r2SCAN+rVV10 gives LaAtBr2 (space group P21/m) a La 5d orbital occupancy per atom of 1.7, a La 4f orbital occupancy per atom of 0.2, a band center ε_4f − E_VBM of occupied La states of -1.66 eV, an At 6p orbital occupancy per atom of 5.2, a band center ε_6p − E_VBM of occupied At states of -1.22 eV and a Br 4p orbital occupancy per atom of 5.4.
r2SCAN predicts that HfMnAu6 (space group C2/m) has a Hf 5d orbital occupancy per atom of 3.1, a centroid of the occupied Hf 5d PDOS (E_F = 0) of -3.41 eV, a Mn 3d orbital occupancy per atom of 5.4, a centroid of the occupied Mn 3d PDOS (E_F = 0) of -3.65 eV, an Au 5d orbital occupancy per atom of 9.7 and a centroid of the occupied Au 5d PDOS (E_F = 0) of -4.97 eV.
r2SCAN predicts that Ag₅Au₂Zn₁₂ (space group C2/m, #12) has an Ag 4d orbital occupancy per atom of 9.9, a centroid of the occupied Ag 4d PDOS (E_F = 0) of -5.40 eV, an Au 5d orbital occupancy per atom of 9.8, a centroid of the occupied Au 5d PDOS (E_F = 0) of -5.36 eV, a Zn 3d orbital occupancy per atom of 10 and a centroid of the occupied Zn 3d PDOS (E_F = 0) of -7.84 eV.
r2SCAN+rVV10 predicts that WMo₃Te₄S₄ (space group P6̄m2, #187) has a Te 5p orbital occupancy per atom of 4.0, a centroid of the occupied Te 5p PDOS (E_F = 0) of -3.33 eV, a S 3p orbital occupancy per atom of 4.3 and a centroid of the occupied S 3p PDOS (E_F = 0) of -4.52 eV.
r2SCAN predicts that Zr₂CuAs₄ (space group P4̄m2, #115) has a Zr 4d orbital occupancy per atom of 3.0, a centroid of the occupied Zr 4d PDOS (E_F = 0) of -3.26 eV, a Cu 3d orbital occupancy per atom of 9.7, a centroid of the occupied Cu 3d PDOS (E_F = 0) of -3.63 eV, an As 4s orbital occupancy per atom of 1.6 and a centroid of the occupied As 4s PDOS (E_F = 0) of -11.56 eV.
r2SCAN predicts that Sr2PdGa3Sn4 (space group P-4m2) has a Sn 5s orbital occupancy per atom of 1.4, a centroid of the occupied Sn 5s PDOS (E_F = 0) of -7.48 eV, a Sn 5p orbital occupancy per atom of 2.8 and a centroid of the occupied Sn 5p PDOS (E_F = 0) of -3.17 eV.
r2SCAN+rVV10 gives YHI₂ (space group R3m, #160) an Y 4d orbital occupancy per atom of 2.0, a H 1s orbital occupancy per atom of 1.2, a band center ε_1s − E_VBM of occupied H states of -2.64 eV, an I 5p orbital occupancy per atom of 5.2 and a band center ε_5p − E_VBM of occupied I states of -1.95 eV.
r2SCAN predicts that SrPdAs₂ (space group Cmcm, #63) has a Pd 4d orbital occupancy per atom of 9.2, a centroid of the occupied Pd 4d PDOS (E_F = 0) of -3.62 eV, an As 4s orbital occupancy per atom of 1.8, a centroid of the occupied As 4s PDOS (E_F = 0) of -11.04 eV, an As 4p orbital occupancy per atom of 3.8 and a centroid of the occupied As 4p PDOS (E_F = 0) of -3.29 eV.
r2SCAN+rVV10 predicts that C₃₄H₃₀N₂NiO₁₂ (space group P1̄, #2) has a N 2p orbital occupancy per atom of 3.6, a band center ε_2p − E_VBM of occupied N states of -5.00 eV, a H 1s orbital occupancy per atom of 0.6, a band center ε_1s − E_VBM of occupied H states of -6.57 eV, a Ni 3d orbital occupancy per atom of 8.3 and a band center ε_3d − E_VBM of occupied Ni states of -1.38 eV.
r2SCAN gives Mg₂HfIn₃ (space group Cmmm, #65) a Hf 5d orbital occupancy per atom of 3.4, a centroid of the occupied Hf 5d PDOS (E_F = 0) of -1.88 eV, an In 5s orbital occupancy per atom of 1.2, a centroid of the occupied In 5s PDOS (E_F = 0) of -6.02 eV, an In 5p orbital occupancy per atom of 2.6 and a centroid of the occupied In 5p PDOS (E_F = 0) of -3.18 eV.
r2SCAN+rVV10 predicts that Rb₂PaUTe₄ (space group P2/m, #10) has a Rb 4p orbital occupancy per atom of 6.0, a centroid of the occupied Rb 4p PDOS (E_F = 0) of -12.66 eV, a Pa 6d orbital occupancy per atom of 2.5, a Pa 5f orbital occupancy per atom of 1.9, a centroid of the occupied Pa 5f PDOS (E_F = 0) of -0.77 eV and a U 6d orbital occupancy per atom of 2.2.
r2SCAN gives Rh₄Zn₃Ge (space group R3̄m, #166) a Ge 4p orbital occupancy per atom of 2.9 and a centroid of the occupied Ge 4p PDOS (E_F = 0) of -4.57 eV.